Computed values

LiCoCl₃ (Cmc2₁, no. 36), ferromagnetic / r2SCAN+D3(BJ) / volume: 21.0 Å³/atom
L12-ordered Au₃Cu / rMS-RPBEl / formation energy: -0.05 eV/atom; vs observed: Au3Cu (phase not stated): formation enthalpy = -0.0417 eV/atom (298 K)